Calculated properties

crystal, system, method, remark, result
OH-terminated amorphous HfO2 (6.7 OH nm⁻²), "reaction GaCl3 → GaCl2* + Cl* at a full inhibitor layer of aniline (bound by aniline + OH* → C6H6N* + H2O; 4.2 per nm²), less one molecule per cell,, 1.19 nm² cell, gas at 10 Pa", transition-state theory on optB88-vdW//r²SCAN+rVV10, not checked against measurements; one patch of a glass that a learned potential made; with estimated vibrations, "lg(k/s⁻¹) for the reaction starting from the adsorbed state, 250 °C 7.0"
bare Ru(0001), "reaction [C4H9S]* + AlEt3 → Et* + [C4H9S]AlEt2 (AlEt3 = triethylaluminium) at a full inhibitor layer of butanethiol (bound by BuSH → C4H9S* + ½ H2; 5.7 per nm²), less one molecule per cell,, 1.57 nm² cell", optB88-vdW//r²SCAN+rVV10, not checked against measurements, reaction energy from the separated reactants to the adsorbed products 0.47 eV; E(separated products) − E(separated reactants) 1.34 eV
bare W(110) surface, "reaction [C6H5S]* + HfCl4 → Cl* + [C6H5S]HfCl3* at a full inhibitor layer of benzenethiol (bound by PhSH → C6H5S* + ½ H2; 2.0 per nm²), less one molecule per cell,, 1.48 nm² cell, gas at 10 Pa", transition-state theory on optB88-vdW//r²SCAN+rVV10, "not checked against measurements; a higher saddle may lie on the way; the product can fall back, so it assumes a further step that takes 1 s; with estimated vibrations", "log10 of the net rate per site in s⁻¹ at 150 °C, ignoring competing reactions -8.6; log10 of the net rate per site in s⁻¹ at 250 °C, ignoring competing reactions -6.9; log10 of the net rate per site in s⁻¹ at 350 °C, ignoring competing reactions -5.8"
"TiN(111), with a full layer of NH in the places of the next N", "reaction Ru(tmm)(CO)3 → Ru(tmm)(CO)2* + CO (Ru(tmm)(CO)3 = tricarbonyl(trimethylenemethane)ruthenium), 0.93 nm² cell", RPBE//r²SCAN+rVV10, "not checked against measurements; a product has no bond to the surface, and might desorb", reaction energy from the separated reactants to the adsorbed products 2.00 eV; E(separated products) − E(separated reactants) 1.87 eV; desorption energy of the gaseous by-product -0.12 eV
bare Cu(111) surface, "reaction C5H9O2* → C5H9O* + O* at a full inhibitor layer of pivalic acid (bound by tBuCOOH → C5H9O2* + ½ H2; 3.4 per nm²), 1.48 nm² cell", r²SCAN+rVV10, -, C–O separation at the saddle point for the bond that breaks 1.96 Å; lower bound on the imaginary frequency of the transition state 295 1/cm
bare Mo(110), "reaction [C4H9S]* + MoF6 → F* + [C4H9S]MoF5* at a full inhibitor layer of butanethiol (bound by BuSH → C4H9S* + ½ H2; 5.9 per nm²), 1.54 nm² cell", optB88-vdW//r²SCAN+rVV10, "not checked against measurements; from a constrained structure, not a true saddle; the top may be a constrained point on the way into the layer", energy of the transition state with respect to the separated reactants 0.44 eV
α-cristobalite SiO2(101) surface with 4.9 NH2 groups per nm², "reaction N-H* + HfCp(NMe2)3 → N-Hf(NMe2)3* + CpH (HfCp(NMe2)3 = (cyclopentadienyl)tris(dimethylamido)hafnium), 1.63 nm² cell", r²SCAN+rVV10, "the slab has a lower form; the surface is metastable, as it has a lower form", H–C separation at the saddle point for the bond that forms 1.26 Å; Hf–N separation at the saddle point for the bond that forms 2.25 Å; N–H separation at the saddle point for the bond that breaks 1.55 Å; lower bound on the imaginary frequency of the transition state 581 1/cm
bare Co(0001), "dicarbonyl(cyclopentadienyl)cobalt adsorbed on a full inhibitor layer of aniline (bound by aniline → C6H6N* + ½ H2; 2.0 per nm²), 1.47 nm² cell", r²SCAN+rVV10, "not checked against measurements; the inhibitors move aside, over an unknown barrier", E_ads of the molecule (negative = bound) -0.80 eV
bare C54-TiSi2(001) slab, "reaction Ru(acac)3 → C15H20O6Ru* + H* (by C-H scission; Ru(acac)3 = tris(acetylacetonato)ruthenium), 1.57 nm² cell, gas at 10 Pa", transition-state theory on r²SCAN+rVV10, this method missed its lab check on sticking probabilities; assumes that the H is carried off; crowded by its periodic images; other bonds change too; the adsorbed molecule has a nearly broken bond; the slab has a lower form, "log10 of the net rate per site in s⁻¹ at 150 °C, ignoring competing reactions 1.5; log10 of the net rate per site in s⁻¹ at 250 °C, ignoring competing reactions 3.5; log10 of the net rate per site in s⁻¹ at 350 °C, ignoring competing reactions 4.0; log10 of the net rate per site in s⁻¹ at 450 °C, ignoring competing reactions 4.0"
bare Pt(111), "reaction [C4H9O3P]H* + Hf(NMe2)4 → [C4H9O3P]Hf(NMe2)3* + HNMe2 (Hf(NMe2)4 = tetrakis(dimethylamido)hafnium) at a full inhibitor layer of butylphosphonic acid (bound by BuPO3H2 → PC4H10O3* + ½ H2; 4.8 per nm²), less one molecule per cell,, 1.67 nm² cell, gas at 10 Pa", transition-state theory on optB88-vdW//r²SCAN+rVV10, not checked against measurements; an upper limit; the reference layer relaxed to a lower form; with estimated vibrations, "Ea,des of the gaseous product at 250 °C (Arrhenius) 1.24 eV; log10 k in s⁻¹ for the product desorption step at 250 °C 5.6; log10 of the probability of reaction per gas-surface collision at 250 °C 0.0"
a-Si3N4 with an areal density of 4.3 per nm² for NH2 and 4.3 per nm² for NH, "reaction C11H19O2* + H2O → Hthd + OH* at a full inhibitor layer of 2,2,6,6-tetramethyl-3,5-heptanedione (enol) (bound by Hthd + NH2* → C11H19O2* + NH3; 1.7 per nm²), 1.16 nm² cell", ωB97M-V//r²SCAN+rVV10, r2SCAN+rVV10 missed its lab check on layers' densities and losses; crowded by its periodic images; its edge-sharing tetrahedra may be unusually reactive; one patch of a glass that a learned potential made; the slab has a lower form, activation barrier relative to the adsorbed state 1.14 eV
"amorphous WO3 with 4.1 OH per nm² (a model of tungsten's native oxide), carrying the product of O-H* + Mo(NMe2)4 → O-Mo(NMe2)3* + HNMe2", "reaction Mo(NMe2)3* + H2 → MoH(NMe2)2* + HNMe2, 1.46 nm² cell, gas at 10 Pa", transition-state theory on HSE06-D3(BJ)//r²SCAN+rVV10, not checked against measurements; one patch of a glass that a learned potential made; the precursor's own reaction is doubtful, "log10 of the net rate per site in s⁻¹ at 150 °C, ignoring competing reactions -9.3; log10 of the net rate per site in s⁻¹ at 250 °C, ignoring competing reactions -7.1; log10 of the net rate per site in s⁻¹ at 350 °C, ignoring competing reactions -5.6; log10 of the net rate per site in s⁻¹ at 450 °C, ignoring competing reactions -4.5"
OH-terminated amorphous Al2O3 (7.2 OH nm⁻²), "reaction O-H* + SiH2Cl2 → O-SiH2Cl* + HCl, 1.11 nm² cell, gas at 10 Pa", transition-state theory on HSE06-D3(BJ)//r²SCAN+rVV10, "r2SCAN+rVV10 missed its lab check on sticking probabilities; a lower path may exist; an adduct forms first, over the path's highest saddle; includes a surface proton's move; one patch of a glass that a learned potential made; other bonds change too; the saddle covers only part of the step; the slab has a lower form", "log10 of the net rate per site in s⁻¹ at 250 °C, ignoring competing reactions 3.4; log10 of the net rate per site in s⁻¹ at 350 °C, ignoring competing reactions 2.9; log10 of the net rate per site in s⁻¹ at 450 °C, ignoring competing reactions 2.5"
a-MoO3 surface (4.1 OH nm⁻²) representing the native oxide of molybdenum, "reaction C2H5O* + H2O → EtOH + OH* at a full inhibitor layer of ethanol (bound by EtOH + OH* → C2H5O* + H2O; 3.4 per nm²), 1.46 nm² cell", HSE06-D3(BJ)//r²SCAN+rVV10, r2SCAN+rVV10 missed its lab check on layers' densities and losses; one patch of a glass that a learned potential made, activation barrier relative to the adsorbed state 0.33 eV; energy of the transition state with respect to the separated reactants 0.27 eV; E(separated products) − E(separated reactants) 0.26 eV
"native cobalt oxide, modelled as wurtzite CoO(0001) with 5.7 bridging OH/nm²", "reaction C6H11O* + H* → C6H12O at a full inhibitor layer of 3-hexyne (bound by hexyne + H* → C6H11*; 2.8 per nm²), 1.40 nm² cell", transition-state theory on HSE06-D3(BJ)//r²SCAN+rVV10, r2SCAN+rVV10 missed its lab check on layers' densities and losses; the saddle may be that of another motion, "log10 of the net rate per site in s⁻¹ at 150 °C, ignoring competing reactions -11.0; log10 of the net rate per site in s⁻¹ at 250 °C, ignoring competing reactions -5.3; log10 of the net rate per site in s⁻¹ at 350 °C, ignoring competing reactions -1.9; log10 of the net rate per site in s⁻¹ at 450 °C, ignoring competing reactions 0.4"
"Ge(100)-2×1:H, with a single H on every dimer atom", "reaction Ge-H* + SiCl4 → Ge-SiCl3* + HCl, 1.28 nm² cell", r²SCAN+rVV10, not checked against measurements, reaction energy from the separated reactants to the adsorbed products 0.11 eV; E(separated products) − E(separated reactants) 0.29 eV; desorption energy of the gaseous by-product 0.18 eV